Calculated properties

K2BaPb3O8 (R3m, rhombohedral) by HSE -> calculated energy gap 2.22 eV